First-principles data

HSE06 run on HfO2 (space group Pca21), Ti on Hf's site, charge +1, spin 1/2, about C1 symmetry, nucleus: Hf with 7 O at 2.03 to 2.26 Å, 2.26 Å from the atom with the most spin (remark: hardly checked against measurements for such a metal; a lower, rearranged state exists; the electron may be partly the host's own; the isotropic part lacks core polarization) finished: ¹⁷⁷Hf Fermi contact hyperfine interaction = -8.50 MHz, dipolar ¹⁷⁷Hf hyperfine coupling constant T (A∥ = a_iso + 2T) = 0.37 MHz
PBEsol on HSE06 geometries run on ZrHfO4 (space group Pc), N-Ga pair (NO–GaHf), polar orthorhombic phase, Hf and Zr in alternate (001) planes, charge -1, spin 1/2, on the O site with 2 Hf and 1 Zr at a mean 2.11 Å, about C1 symmetry, nucleus: Hf with 6 O at 2.03 to 2.29 Å and 1 N at 2.22 Å, 2.22 Å from the atom with the most spin (remark: this charge is never the stable one; the isotropic part lacks core polarization) finished: ¹⁷⁷Hf Fermi contact hyperfine interaction = -16.6 MHz, dipolar ¹⁷⁷Hf hyperfine coupling constant T (A∥ = a_iso + 2T) = -0.61 MHz
HSE06 run on hafnon (HfSiO4), Si-Si pair (SiHf–SiHf), charge +2, spin 1, about C1 symmetry, nucleus: Hf with 8 O at 2.08 to 2.33 Å, 4.01 Å from the atom with the most spin (remark: the isotropic part lacks core polarization) finished: ¹⁷⁷Hf Fermi contact hyperfine interaction = -8.21 MHz, dipolar ¹⁷⁷Hf hyperfine coupling constant T (A∥ = a_iso + 2T) = -0.25 MHz